First-principles data

Crystal & Case & Method & Remark & Result \\
\hline
AlN & Ca_Al-Ca_Al, charge -1, spin 1/2, about Cs symmetry, nucleus: Al with 4 N at 1.87 to 1.90 Å, 4.5 Å from the atom with the most spin, mean of 2 alike & r2SCAN on HSE06 geometries & the sign means little, as η is near 1 & e²qQ/h of ²⁷Al -2.29 MHz \\
alpha-Al2O3 & C_Al-Ga_Al, charge +2, spin 1/2, about C1 symmetry, nucleus: Al with 5 O at 1.80 to 1.94 Å, 1.88 Å from the atom with the most spin & PBEsol on HSE06 geometries & - & e²qQ/h of ²⁷Al 5.87 MHz; spin-up minus spin-down electron count in the atom's Voronoi cell -0.002 electrons \\
Ge & Al_Ge-S_Ge, at the measured lattice, charge 0, spin 1/2, about C3v symmetry, nucleus: Al with 1 S at 2.41 Å and 3 Ge at 2.46 Å, part of the defect, 3.95 Å from the atom with the most spin & r2SCAN on HSE06 geometries & the cell is far too small for this state; sensitive to the k-mesh & e²qQ/h of ²⁷Al 12.2 MHz; spin-up minus spin-down electron count in the atom's Voronoi cell 0.013 electrons \\